Calculated properties

We ran PET-OMAD-S (machine-learned potential) on the (100) facet of Cu$_5$Ru (C2/m, no. 12) (11.5 Å film) and found that its E$_{surf}$ is 1.8 J/m^2.
We ran PBEsol on the (11-20) facet of BrCuINa (P3m1, no. 156) (10.8 Å film) and found that its E$_{surf}$ is 0.1 J/m^2.